crystal	case	functional	remark	mean ICOHP of the intact back bonds to Cu before the modification (surface Cu bonded to 1 O of the added atoms) [eV]	mean ICOHP of the intact back bonds to Cu after the modification (surface Cu bonded to 1 O of the added atoms) [eV]
initially bare Cu(110), after adsorbing 2.8 O per nm²	0.72 nm² cell	r2SCAN+rVV10	a rebuilt layer, which a real surface needn't reach; from a provisional projection	-0.93	-0.83